Simulation summary

## Cu2O(100) with 5.6 bridging OH/nm² (model of native copper oxide), trichloro(cyclopentadienyl)hafnium adsorbed, 1.43 nm² supercell
optB88-vdW//r2SCAN+rVV10 results
remark: not checked against measurements; includes a rearrangement of the surface
non-dissociative adsorption energy (negative if bound): -1.26 eV

## Si(110), with one H on each top Si atom, reaction Si-H* + BuSH → Si-SBu* + H2 (BuSH = butanethiol), 1.25 nm² cell
r2SCAN+rVV10 results
remark: this method missed its lab check on barriers
activation energy from the adsorbed state: 1.78 eV
transition-state energy relative to the separated reactants: 1.40 eV

## bare W(110), ordered monolayer of the alcohol C18H38O (R-OH → RO* + ½ H2, R = octadecyl), 3.54 molecules per nm², 1 per cell
optB88-vdW on rev-vdW-DF2 geometries results
remark: this kind of calculation missed its lab check; such changes were mostly too negative; noisy by about 0.05 eV
work-function modification Δϕ due to the coating: -1.94 eV

## Cl_O defect in amorphous InGaZnO4 with a low mass density of 5.53 g cm⁻³, charge +1, as a chloride ion, with Cl bonded to In at 2.50 Å, In at 2.80 Å
DFT-r2SCAN results
remark: a learned potential made the glass
wavenumber of the highest harmonic normal mode of the defect in a frozen host: 272 cm^-1
Bader charge on that Cl atom: -0.69 e

## gas-phase reaction Zn(CF3)Cl → Zn(CF3) + Cl
PBE0-D3(BJ) results
Zn-Cl bond distance to the departing ligand in the reactant complex: 2.070 Å
total Mayer-Wiberg bond order to the leaving ligand: 0.46
relaxed force constant of the bond that breaks: 266 N/m
atoms-in-molecules (AIM) charge on the leaving ligand in the reactant: -0.57 e
unrelaxed electronic dissociation energy: 443 kJ mol⁻¹

## OH-terminated α-cristobalite SiO2(101) bearing 4.9 single Si–OH groups per square nanometer, Cl atom (in Cl2HHfSe; bonded to Hf; one of 2 alike) of the adsorbed product of the step O-HfCl3* + H2Se → O-HfCl2(SeH)* + HCl (earlier: HfCl4 binds at O-H and loses Cl as HCl), at a coverage of 0.61/nm²
r2SCAN+rVV10 results
remark: the product may have lower forms
internuclear distance of the chlorine-hafnium bond: 2.32 Å
vertical distance above the highest heavy atom of the adsorbate-free surface: 2.8 Å

## orthorhombic-phase (100) Hf0.5Zr0.5O2 on top of a-Al2O3, O atom (bonded to 3 Al at 1.75 to 1.97 Å; 2.4 Å from the defect's centre; 2.4 Å into the amorphous Al2O3 from the interface) at interstitial H (charge -1; 2.3 Å into the amorphous Al2O3 from the interface) in a stack
r2SCAN ΔSCF on HSE06 geometries results
remark: atoms' shifts narrowly missed their lab check; one small model of the interface; the alloy is an ordered stand-in; includes a wider rearrangement of the stack; atoms move off their sites; includes this model's interface dipole
core-level O 1s binding-energy shift (relative to the mean line inside the orthorhombic Hf0.5Zr0.5O2 without the defect): -0.51 eV

## Cu on Mo's site in free-standing monolayer 2H-MoSe2
dielectric-dependent range-separated hybrid r2SCAN results
remark: the defect holds the carrier little better than the perfect sheet does; a charge is only barely stable; such values missed their lab check
ε(2-/-) − E_v: 2.36 eV
E_c − ε(2-/-): 0.07 eV
vacuum-aligned ε(-1/-2): -3.62 eV

## the gas-phase ion-pair formation e⁻ + IrCl(OH) → IrCl⁺ + OH⁻ + e⁻
r2SCAN-D4//ωB97X-D3(BJ) results
remark: not checked against measurements
thermodynamic energy threshold E_thr at 0 K: 11.42 eV

## MgO:Be (rock salt, 4 Be_Mg in 16 f.u.), one quasi-random atomic arrangement, (001) film strained -1% along both in-plane directions, symmetry P1, pseudo-cubic axes ordered a ≤ b
PBEsol on r2SCAN+rVV10 geometries results
remark: not checked against measurements
avg. Be Born effective charge (BEC, aa component): 1.88 e
mean Born charge of beryllium in the b direction: 1.89 e
mean Be Born charge Z* parallel to the c axis: 1.82 e
avg. Mg Born effective charge (BEC, aa component): 1.96 e
mean Born charge of magnesium in the b direction: 1.97 e
mean Mg Born charge Z* parallel to the c axis: 1.99 e

## a shorted capacitor of polar (Pca21) Hf0.5Zr0.5O2 (001) between Re(0001) electrodes, 8 cation planes thick, ordered alloy, hcp Re strained to fit the film, abrupt single-domain model, polarization counted from cubic fluorite, planes counted from the interface that the polarization points away from
r2SCAN+rVV10 results
remark: not checked against measurements; the electrode is strained by up to 5.5%
local density of states at the Fermi energy in cation plane 1: 0.15 per eV per cation
local density of states at the Fermi energy in cation plane 2: 0.0074 per eV per cation
local density of states at the Fermi energy in cation plane 3: 0.00035 per eV per cation
local density of states at the Fermi energy in cation plane 4: 3.1e-05 per eV per cation
local density of states at the Fermi energy in cation plane 5: 4.8e-05 per eV per cation
local density of states at the Fermi energy in cation plane 6: 0.00050 per eV per cation

## LiRhGa2 in Fm-3m, r2SCAN structure
LAK + Boltzmann transport with a constant mean free path results
remark: the same calculation in r2SCAN missed its lab check
ordinary R_H at 295 K (low-field limit, negative if electron-like): 0.643 ×10⁻¹⁰ m³/C

## clean alpha-Al2O3 (0001), etch step Br2(g) → Br (on 1 Al) + Br (on 1 O) (Br2 breaking its Br-Br bond), 1.37 nm² surface cell
HSE06-D3(BJ)//r2SCAN+rVV10 results
calculated electronic band gap of the thin slab prior to the step, with surface states included: 6.16 eV
highest occupied level of the slab relative to the vacuum level before reaction: -7.44 eV
slab conduction band minimum (CBM) including surface states, relative to vacuum, before reaction: -1.28 eV
calculated E_g of the thin slab with adsorbed products, surface states included: 3.27 eV

## reaction AlH(Me-amd)* → Al(Me-amd)* + H* on Al/Rh-terminated RhAl(110), Me-amd: N,N'-dimethylacetamidinate
r2SCAN+rVV10//rev-vdW-DF2 results
remark: the same calculation in rev-vdW-DF2 missed its lab check
activation energy from the adsorbed reactant: 0.06 eV

## wurtzite GaN with Sc on 16.7% of the cation sites, with the dopants filling whole columns along c, stress-free, Ga40Sc8N48 cell, single domain
DFT (LDA) results
remark: the same calculation in r2SCAN+rVV10 missed its lab check
piezoelectric coefficient d33: 5.7 pm/V
piezoelectric coefficient d31: -2.5 pm/V
piezoelectric coefficient d15: -3.7 pm/V
d33,f with in-plane substrate clamping, along c: 3.87 pm/V

## substrate-free HfO2 film 6 cation layers thick, cut parallel to the (001) plane of the tetragonal P42/nmc crystal, hkl in the 3.6 × 3.6 × 5.2 Å cell setting, O → 2 F substitution at a coverage of 1 per 25 Å² on each surface
r2SCAN+rVV10 results
remark: not checked against measurements; the film left that phase as it relaxed, and what it became depends on the search
(d_1,2 − d_bulk)/d_bulk for cation planes numbered from the surface (mean over both sides of the slab): 1.4 %
(d_2,3 − d_bulk)/d_bulk for cation planes numbered from the surface (mean over both sides of the slab): 1.4 %
(d_3,4 − d_bulk)/d_bulk for cation planes numbered from the surface (mean over both sides of the slab): 1.3 %

## H-terminated Si0.25Ge0.75(001)-(2×1) apart from the reaction site, reaction SiH2Cl2(g) → SiH2Cl* + Cl* (dissociative adsorption) at the two atoms of one dimer (bare Si and bare Si), 2.51 nm² surface cell
r2SCAN+rVV10 results
remark: not checked against measurements; one random arrangement of the alloy
adsorption energy of the reactant before it reacts (negative values mean binding): -0.41 eV
reaction energy relative to the separated reactants: -2.37 eV

## CuAl in C2/m, antisite disorder, long-range order parameter 0.00, where 1 is ordered and 0 random
LDA on PBEsol geometries results
remark: the lattice partly rebuilt itself on relaxing; a cell changed shape, which a film might not allow; not fully relaxed
Fermi-level DOS per atom: 0.27 states/(eV atom)
per-atom energy increase over the pristine crystal: 0.138 eV per atom

## gaseous SnEt2Cl, name: chlorodiethyltin
binary-encounter-Bethe (BEB) theory on Hartree-Fock orbitals with an ωB97M-V threshold results
remark: not checked against measurements
rate coefficient for ionization by electron impact (Maxwell–Boltzmann distribution, k_BT_e = 2 eV): 6.7e-16 m³/s
rate coefficient for ionization by electron impact (Maxwell–Boltzmann distribution, k_BT_e = 3 eV): 4.5e-15 m³/s
rate coefficient for ionization by electron impact (Maxwell–Boltzmann distribution, k_BT_e = 5 eV): 2.7e-14 m³/s
rate coefficient for ionization by electron impact (Maxwell–Boltzmann distribution, k_BT_e = 10 eV): 1.3e-13 m³/s

## rutile TiO2 with 1 La for Ti and 1 Ta for Ti in 8 formula units, lowest arrangement found, stress-free, space group P1, the ideal rutile cell's axes a ≤ b, single domain at 0 K and fixed strain
r2SCAN+rVV10 with PBEsol's Born charges and ε∞ results
remark: this method missed its lab check; the rutile cell is partly reconstructed; the cell is polar, so this may be a frozen ferroelectric's response; undoped rutile TiO2 comes out much too soft
lowest eigenvalue of ε(0): 16.0
middle eigenvalue of ε_static: 48.3
max. principal static k-value: 51.1

## transfer of one H atom from adsorbed cyclo[CH(SiH2)CHCHCHCH] to the surface, giving cyclo[CH(SiH)CHCHCHCH]*, on the silicon-terminated (111) facet of NiSi2
RPBE//rev-vdW-DF2 results
remark: not checked against measurements
surface reaction energy ΔE, each adsorbate in its own cell: -0.03 eV

## bare Mo(110) slab, reaction Hf(NMe2)4 → C8H23HfN4* + H* (by C-H scission; Hf(NMe2)4 = tetrakis(dimethylamido)hafnium) at a full inhibitor layer of butanal (bound by butanal → C4H7O* + ½ H2; 5.9 per nm²), less one molecule per cell,, 1.54 nm² supercell
optB88-vdW//r2SCAN+rVV10 results
remark: not checked against measurements
transition-state energy relative to the separated reactants: 1.28 eV
activation energy from the adsorbed state: 2.22 eV
increase in TS energy caused by the inhibitor, relative to the uninhibited surface, each at its best site: 4.06 eV

## Ta(NH)Cl5* dissociation into TaCl5* + NH* on the nitrogen-terminated (10-11) surface of ε-TaN
optB88-vdW//rev-vdW-DF2 results
remark: the same calculation in rev-vdW-DF2 missed its lab check; further bonds break past the saddle
activation energy from the adsorbed reactant: 1.58 eV

## an intermediate of the gas-phase ligand exchange CuI + Al(CH3)3 → Cu(CH3) + Al(CH3)2I, singlet, with both the old and the new bonds
ωB97M-V//ωB97X-D3(BJ) results
remark: not checked against measurements
enthalpy minus the summed enthalpies of the isolated reactants, all at 298 K: -129.3 kJ mol⁻¹